Q: What does r2SCAN give for Se substituting for O (5-fold site) in Cs3ReO4 [Imm2] (1 in 16)?
A: The calculated widest DOS gap near the Fermi level E_F is 1.427 eV and the calculated gap between the highest occupied and lowest unoccupied levels is 1.427 eV.